Simulation summary

Q: What does RPBE on r2SCAN geometries give for an additional tungsten atom in the amorphous Ti35Al15N50 matrix (relaxed from the largest voids, site-averaged) (remark: not checked against measurements; a learned potential made the glass)?
A: The solution energy relative to bulk W is 1.94 eV.

Task: estimate the PBE0-D4//rev-vdW-DF2 result for solid Co(C6H12N3S2)3 (C6H12N3S2 has SMILES CN(C)C(=S)N=C([S-])N(C)C) (molecular crystal, space group Pca21, 4 formula units per primitive cell) (remark: the same calculation in rev-vdW-DF2 missed its lab check on differences between like compounds; melting and decomposition are ignored; this method overstates metal-organics' vapor pressures, on average over tenfold; a very soft mode may overstate the entropy and pressure).
Answer: log10 of the vapor pressure in Pa at 25 °C -13.6, log10 of the vapor pressure in Pa at 300 °C 3.1, log10 of the vapor pressure in Pa at 350 °C 4.5, log10 of the vapor pressure in Pa at 400 °C 5.7 and equilibrium sublimation temperature at p = 1 Torr 544 K

Task: estimate the ωB97X-D3(BJ) result for gaseous Hf(OC6H5)(MeCp)2(CH3).
Answer: electric dipole magnitude 2.33 D

Q: What does r2SCAN+rVV10 give for one HCl molecule in B/P co-doped amorphous silica (3 B and 2 P per 14 Si, Si28B6P4O75 supercell) (passing through a ring of 7 Si, 2 B and 9 O at one periodic cell's bottleneck, centred 2.1 Å from the nearest atom of the undisturbed structure, closest contact 1.95 Å between H of the gas and O of the glass) (remark: the glass is a bond-switching model; for the intact gas, which may also react with the glass; the top is approximate, as no saddle converged)?
A: The hop distance over the barrier is 6.1 Å, the net displacement of the most displaced host atom in the barrier-crossing event is 0.4 Å, the activation energy for that single hop out of the shallower well (coarser computational settings) is 0.66 eV and the single-hop migration barrier from the deeper site (coarser settings) is 0.94 eV.